Computed values

(100)-oriented tetragonal Al4CuNiRu2 surface in I4mm, film 10.0 angstroms in thickness by PBEsol → surface energy 2.13 J/m2
InGa3Al2P6 in C2, (100) surface, 11.7 Å film by PBEsol → surface energy 0.93 J/m2
SrAu2SiSe4 in I222, (010) surface, 11.6 Å film by PBEsol → surface energy 0.35 J/m2
(001)-oriented MoCuO4-III surface, film 11.6 angstroms in thickness by PBEsol (remark: not the ground state) → surface energy 0.31 J/m2